Calculations on ordered Zn₀.₇₅Cd₀.₂₅S [#215] with r²SCAN yield a highest zone-center phonon frequency of the computed cell of 326.0 cm^-1. With rigid-ion Morse (force field), we obtain for MgZnO2 [P4/mmm] a highest zone-center phonon frequency of the computed cell of 661.4 cm^-1 and an alloy formation enthalpy from the Fm-3m parent compounds MgO and ZnO of 3.407 meV/atom. With GGA-PBEsol, we obtain for ordered In₀.₂₅Al₀.₂₅Ga₀.₅P₀.₂₅As₀.₇₅ [#6] a highest zone-center phonon frequency of the computed cell of 402.7 cm^-1 and an alloy formation enthalpy from the Pm parent compounds InGa₃PAs₃ and InAl₃PAs₃ of -3.087 meV/atom. With PET-OMat-S+D3(BJ) (machine-learned potential), we obtain for ordered Sn₀.₅Ge₂.₅N₄ [#6] a highest zone-center phonon frequency of the computed cell of 898.1 cm^-1 and an alloy formation enthalpy from the P63/m parent compounds Sn₃N₄ and Ge₃N₄ of 36.04 meV/atom. With MACE-MPA-0 (machine-learned potential), we obtain for ZrSn2GeSi2N8 [Pm] a highest zone-center phonon frequency of the computed cell of 801.5 cm^-1. Calculations on SrCaPb2Ti4O12 [I4/mmm] with r²SCAN yield a highest zone-center phonon frequency of the computed cell of 836.3 cm^-1. Calculations on Ca1 N2 Ti1 [#122] with GGA-PBEsol yield a highest zone-center phonon frequency of the computed cell of 797.4 cm^-1. Calculations on a freestanding sheet of B2 N1 P1 with MACE-MPA-0 (machine-learned potential) yield a highest zone-center phonon frequency of the computed cell of 956.1 cm^-1.